First-principles data

At the TM level, a (100) slab of HgBaAsF [P4/nmm, #129] (8.9 Å thick film) shows an electron affinity of 2.7 eV.

At the DFT (r2SCAN) level, a neutral missing Ga atom (VGa) in ordered In₀.₂₅Ga₀.₂₅Al₀.₅N [Amm2, #38] (calculated in a cell of 32 atoms) shows a net spin moment of the cell of 3 μB and a largest spin moment on one atom of 0.592 μB.

According to rMS-RPBEl, a (100) slab of TaHf₂Si₂ [P4/mbm, #127] (13.6 Å thick film) (remark: doubtful: it includes the strain energy of another functional's geometry) has a surface energy of 2.7 J/m2.

At the DFT (r2SCAN) level, a neutral V vacancy in LaVO3 [R-3c] (30-atom cell) (remark: not the ground state) shows a mean outward shift of the defect site's first shell of neighbours of 0.162 Å and a largest shift of a host atom of 0.273 Å.